Simulation summary

the aqueous cleavage of the Si-F bond of Si(OSiH3)3-F (a cluster model of fluorinated SiO2) by water (helped by F⁻) (3 further explicit waters, etchant at 1 mol/L, associative path) was studied in LC-ωPBE-D3(BJ)/SMD//B3LYP-D4 (remark: this method missed its lab check; the change with temperature is unreliable), where its log10 of the per-bond transition state theory rate in s⁻¹ at 80 °C in 1 M etchant equals 2.5.